First-principles data

We ran HSE on an Y–Ge defect pair (Y_Al–Ge_Al) in α-aluminium oxide (charge 0, spin 1/2, about C3 symmetry, nucleus: Ge with 6 O at 1.98 to 2.12 Å, part of the defect and with the most spin) (remark: this charge is never the stable one; the isotropic part lacks core polarization) and found that its principal ⁷³Ge hyperfine value (smallest in size) is -1651 MHz, its principal ⁷³Ge hyperfine value (middle in size) is -1651 MHz and its principal ⁷³Ge hyperfine value (largest in size) is -1652 MHz.
We ran PBEsol on r2SCAN geometries on Au interstitial in a-Si3N4 (Fermi level at mid-gap) (remark: not checked against measurements; a learned potential made the glass; no lower charge was tried; the guest binds to a flaw of the glass in some cells) and found that its most stable charge state is -1 e.
When hydrogen outdiffusion at the molybdenum (100) surface (1.3 H atoms/nm², from its most stable site up to 2.15 Å deep to that on the surface) is calculated with rev-vdW-DF2 (remark: this method missed its lab check; rough, as the saddle is mainly a motion of other atoms), the zero-point correction to the barrier is -0.09 eV and the rate prefactor (300 °C) is 1.2e+13 s⁻¹.
When Mg substituting for Si (Mg_Si) in 3C-silicon carbide (3C polytype, charge +1, spin 3/2, about Td symmetry, nucleus: Mg with 4 C at 2.13 Å, part of the defect, 2.13 Å from the atom with the most spin) is calculated with DD-PBE0 on HSE06 geometries (remark: the isotropic part lacks core polarization), the isotropic ²⁵Mg hyperfine coupling a is 9.23 MHz and the axial ²⁵Mg hyperfine coupling b (A∥ = a + 2b) is 0.00 MHz.
When the band of the bend of OH bonded to two Zn (mixed with the bend of OH bonded to Ga; the higher in wavenumber of 2 such; one mode per cell) at the reacting site before the step O-H* + O-SiH2(NHtBu)* → (O)2SiH2* + tBuNH2 (earlier: SiH2(NHtBu)2 binds at O-H and loses NHtBu as tBuNH2) on amorphous InGaZnO4 slab bearing 6.9 OH per square nanometer of surface (1.2 nm² cell) is calculated with r2SCAN+rVV10 (remark: such values missed their lab check in r2SCAN+rVV10; one small patch, and a learned potential made the glass), the harmonic wavenumber is 883 cm-1 and the harmonic wavenumber with D in place of H is 655 cm-1.
When the surface reaction Al(CH3)3(ads) → Al(CH3)2(ads) + CH3(ads) on Al/Rh-terminated RhAl(110) with preadsorbed Rh at a coverage of 15.8 nm⁻² (1.01 nm² cell) is calculated with harmonic transition-state theory on rev-vdW-DF2 (remark: this method missed its lab check on clean surfaces' barriers; a bond is so stretched that an adsorbate may be little more than its pieces; an adsorbed state may be short-lived; it may split as it lands; only an estimate, as no saddle converged; further bonds break past the saddle), the log10 of the forward rate constant in s⁻¹ (200 °C) is 11.6, the log10 of the forward rate constant in s⁻¹ (300 °C) is 11.8 and the log10 of the forward rate constant in s⁻¹ (400 °C) is 11.9.
We ran r2SCAN+rVV10//rev-vdW-DF2 on N2O(ads) → NO(ads) + N(ads) on Rh(111) at a CH2CHCH2 precoverage of 3.0 nm⁻² (1.01 nm² cell) (remark: not checked against measurements; the slab's lower magnetic state isn't used) and found that its reaction energy (each species adsorbed separately) is -1.94 eV.
When a C atom (bonded to 3 H and Al; C-Al 1.95 Å) of intact adsorbed AlMe2Cl on AlN(10-10), with one NH2 on each top Al and one H on each top N (coverage 1.08 per nm²) is calculated with HSE06 ΔSCF on r2SCAN+rVV10 geometries (remark: not checked against measurements), the core-level C 1s binding-energy shift (relative to C bonded to 3 H and Al in gaseous AlMe2Cl) is -2.50 eV.
We ran rev-vdW-DF2//r2SCAN+rVV10 on the reaction HI(g) → I(surface) + 1/2 H2(g) on I/Ru(10-10) with 1.1 I atoms nm⁻² adsorbed on the originally clean surface (0.92 nm² cell) (remark: r2SCAN+rVV10 missed its lab check; r2SCAN+rVV10's magnetism here may be an artefact) and found that its mean reaction energy (from zero up to this coverage) is -2.40 eV.
We ran HSE06-D3//r2SCAN+rVV10 on RuO4 on an unsupported h-BN monolayer (coverage 0.74 per nm², intact) (remark: not checked against measurements) and found that its adsorption energy (negative if bound) is -0.36 eV.
When an interstitial F atom (F_i) in titanium diboride (TiB2) (P6/mmm) (under 1 bar each of HF and H2, if no compound forms) is calculated with RPBE on rescaled r2SCAN geometries (remark: not checked against measurements), the log10 of the solubility in F atoms per host atom (100 °C) is -97.0, the log10 of the solubility in F atoms per host atom (400 °C) is -56.0 and the log10 of the solubility in F atoms per host atom (800 °C) is -36.9.
We ran binary-encounter-Bethe (BEB) theory on G0W0 levels//ωB97X-D3(BJ) on gaseous BCl(OtBu) (name: (tert-butoxo)chloroboron) (remark: not checked against measurements) and found that its total electron-impact ionization cross section at 10 eV is 0.199 Å², its total electron-impact ionization cross section at 12 eV is 0.463 Å², its total electron-impact ionization cross section at 15 eV is 1.97 Å², its total electron-impact ionization cross section at 20 eV is 5.97 Å², its total electron-impact ionization cross section at 30 eV is 11.9 Å² and its total electron-impact ionization cross section at 50 eV is 16.9 Å².
We ran PBEsol on HSE06 geometries on an Y–F defect pair (Y_Hf–F_O) in hafnon (hafnium orthosilicate) (charge +1, spin 1/2, about Cs symmetry, nucleus: Y with 7 O at 2.16 to 2.45 Å and 1 F at 2.30 Å, part of the defect, 2.45 Å from the atom with the most spin) (remark: the isotropic part lacks core polarization) and found that its isotropic ⁸⁹Y hyperfine coupling a is 1.83 MHz and its axial ⁸⁹Y hyperfine coupling b (A∥ = a + 2b) is 0.06 MHz.
When the 9 non-hydroxyl O atoms (those within 4 Å of the defect) at interstitial H (charge -1; as a hydroxyl; nearest metals Zn at 2.4 Å, Zn at 2.5 Å, Zn at 2.6 Å, Zn at 2.7 Å and In at 2.8 Å) in a-InGaZnO (In:Ga:Zn = 1:1:2) is calculated with r²SCAN (remark: not checked against measurements; a learned potential made the glass; it may ionize in a larger cell; metals trap two of the electrons, and in HSE06 such forms are almost never as stable as charge +1; without the cell's charged background, about 0.2 eV higher per unit of positive charge), the mean initial-state O 1s binding-energy shift (relative to the same atoms without the defect) is -0.05 eV.
When the reaction Ni(Me-amd)2* → Ni(Me-amd)* + Me-amd* on Al-terminated NiAl(100) (Me-amd: N,N'-dimethylacetamidinate) is calculated with rev-vdW-DF2 (remark: this method puts whole depositions too far uphill), the reaction energy (each species adsorbed separately) is -0.94 eV.
When Bi on Ti's site in amorphous TiB2 (mean over sites) is calculated with RPBE on r2SCAN geometries (remark: not checked against measurements; a learned potential made the glass), the substitution energy (against bulk Bi and bulk Ti) is 5.86 eV.
When the gas-phase formation of WH3Cl3 and SiH3Cl from WH2Cl4 and SiH4 via ligand exchange is calculated with r2SCAN-D4//ωB97X-D3(BJ) (remark: not checked against measurements; a lower saddle may exist), the activation enthalpy at 298 K (from separated reactants, singlet path) is 32.1 kJ/mol.
We ran optB86b-vdW on r2SCAN geometries on migration of the Ti interstitial in niobium disilicide (NbSi2) (P6222) (remark: not checked against measurements) and found that its migration barrier (along [001]) is 0.50 eV, its migration barrier (in all three dimensions) is 0.67 eV and its solution energy at the highest saddle (against bulk Ti) is 4.18 eV.
When the reaction Si-O + H2 → Si-H + H-O of one molecule with one Si-O bond in non-crystalline Hf2Si2O5N2 (mean over 3 typical bonds) is calculated with rev-vdW-DF2 on r2SCAN+rVV10 geometries (remark: the same calculation in r2SCAN+rVV10 missed its lab check on reaction energies; a learned potential made the glass; the search is unsure in glasses with a metal; at some sites the attacked bond doesn't fully break), the reaction energy (from the free gas and the empty glass, negative if favourable) is 1.60 eV.
We ran transition-state theory with Eckart tunneling on PBE0-D3(BJ)//ωB97X-D3(BJ) on the gas-phase protolysis MoH2Cp2 + HBr → MoHCp2Br + H2 (remark: the same calculation in ωB97M-V missed its lab check on rates) and found that its log10 of the rate constant in cm³ molecule⁻¹ s⁻¹ (100 °C, high-pressure limit) is -24.6, its log10 of the rate constant in cm³ molecule⁻¹ s⁻¹ (200 °C, high-pressure limit) is -22.1, its log10 of the rate constant in cm³ molecule⁻¹ s⁻¹ (300 °C, high-pressure limit) is -20.4 and its log10 of the rate constant in cm³ molecule⁻¹ s⁻¹ (400 °C, high-pressure limit) is -19.2.
When the first transition state in the aqueous cleavage of the Si-N bond of Si(OH)3-NH2 (a cluster model of silicon nitride) by HF2⁻ (2 further explicit waters, etchant at 1 mol/L, associative path; at this point: Si-F forms) is calculated with B3LYP-D4/C-PCM, the Si-N distance (bond to the leaving group) is 1.872 Å, the magnitude of the imaginary frequency is 131 cm-1, the Si-F distance (forming bond) is 2.439 Å and the angle between the forming bond and the bond to the leaving group is 169 degrees.
We ran optB86b-vdW on an antiparallel bilayer of H-WTe2 on GaS in AbbA AcA stacking (sites lettered from the bottom, anions in capitals, strained to a common lattice) (remark: not checked against measurements) and found that its electrostatic potential step (vacuum above minus below) is 1.6 mV.
When Ga on As's site next to Mg on Ga's site in zinc-blende GaAs (F-43m) (charge +3, atom: Mg with 3 As at 2.74 Å and 6 Ga at 2.77 to 3.26 Å, part of the defect) is calculated with PBEsol ΔSCF on r2SCAN geometries (remark: such values missed their lab check, which had only other elements; one k-point can split like atoms by about 0.3 eV; the frozen core may make Mg's shifts 10 to 20% too large; less sure, as charge may have moved towards the hole), the core-level Mg 2p binding-energy shift (relative to Mg on Ga's site at charge -1) is 2.02 eV.
When an extra Sr atom in organosilicate glass (SiCOH) with one methyl group to three Si (charge +1, mean over cells' lowest sites) is calculated with r²SCAN (remark: the glass is a bond-switching model), the Bader charge of Sr is 1.55 e and the net spin moment is 1 μB.
We ran HSE06 on r2SCAN geometries on a Zn atom (bonded to 4 O; 2.80 Å from the defect) at interstitial H (charge -1; as a hydroxyl; nearest metals Ga at 2.4 Å, Ga at 2.6 Å, Ga at 2.6 Å, Zn at 2.7 Å and Zn at 2.8 Å) in a-InGaZnO (In:Ga:Zn = 1:1:4) (remark: such values missed their lab check; a learned potential made the glass; it may ionize in a larger cell; metals trap two of the electrons, and in HSE06 such forms are almost never as stable as charge +1; includes a lasting rearrangement of the glass) and found that its quadrupole coupling C_Q of ⁶⁷Zn is 24.1 MHz.
When MgZnO2 (Pmc21) with W on 3.12% of the Mg sites (6.6×10²⁰ cm⁻³) (ordered alloy, periodic array of neutral dopants, at the undoped r2SCAN lattice, site symmetry m, no spin-orbit coupling) is calculated with r²SCAN (remark: not checked against measurements; another form is close in energy, and other methods may prefer it), the calculated mean energy of the majority-spin W d level in the gap (above the valence band edge) is 2.22 eV, the calculated bottom of the majority-spin W d level in the gap (above the valence band edge) is 2.11 eV, the calculated top of the majority-spin W d level in the gap (above the valence band edge) is 2.33 eV, the filling of the majority-spin W d level in the gap is 100 % and the share on W of the majority-spin W d level in the gap is 67 %.
When vacancy-mediated Os diffusion in copper dialuminide (CuAl2) (I4/mcm) (on Al's site, paired with a vacancy of Al) is calculated with RPBE on r2SCAN geometries (remark: the same calculation in r2SCAN missed its lab check), the activation energy of diffusion at a fixed vacancy concentration is 0.73 eV.
We ran PBEsol on HSE06 geometries on Sc substituting for Zr (Sc_Zr) in baddeleyite (zirconium oxide) (charge 0, spin 1/2, about C1 symmetry, nucleus: Zr with 7 O at 2.05 to 2.26 Å, 2.26 Å from the atom with the most spin) (remark: a lower, rearranged state exists) and found that its quadrupole coupling eQVzz/h of ⁹¹Zr is -28.2 MHz and its net spin on the atom (in its Voronoi cell) is -0.011 electrons.
When atomic I adsorbed on Ni/Si-terminated NiSi(111) precovered with 1.3 iPr-amd per nm² (1.54 nm² cell, iPr-amd: N,N'-diisopropylacetamidinate) is calculated with optB88-vdW//rev-vdW-DF2 (remark: the same calculation in rev-vdW-DF2 missed its lab check on clean surfaces; the layer rearranges into a higher form than its reference, and a lower one may exist; the clean surface's cell may differ in width), the change in adsorption energy from the clean surface (positive if weaker) is 0.17 eV.
We ran DD-PBE0 + transition-state theory with r2SCAN prefactors on the Cl-for-O substitution in amorphous In-Ga oxide with 3 In to every 1 Ga (mean over sites) (remark: a learned potential made the glass; not checked against measurements; a lower hop is often missed; one hop doesn't show how mobile it is) and found that its log10 of the lowest-barrier hop's rate per second (charge +1, Cl moves to another place, at 100 °C) is -4.7, its log10 of the lowest-barrier hop's rate per second (charge +1, Cl moves to another place, at 250 °C) is 0.3 and its log10 of the lowest-barrier hop's rate per second (charge +1, Cl moves to another place, at 400 °C) is 3.1.
We ran r2SCAN+rVV10 on the reaction OH* + AcOH → OAc* + H2O (surface group's replacement) on hydroxylated bixbyite In2O3(111), with 3.4 bridging OH per nm² (1.78 nm² cell) (remark: not checked against measurements) and found that its reaction energy (from the separated reactants to the separated products, at the best site found) is -0.94 eV.
We ran rev-vdW-DF2 on the reaction Ir(C2H4)2(Cp)* + O* → Ir(C2H4)2* + cyclo[CH(O)CHCHCHCH]* on Ir(100) (remark: this method missed its lab check; the path may rise further; a lower minimum lies just before the saddle; only an estimate, as no saddle converged) and found that its activation barrier from the separately adsorbed reactants is 0.28 eV.